Task: estimate the PBEsol result for Li₂RaGeSe₄ (space group I4̄2m).
Answer: average electron effective mass 0.39 m₀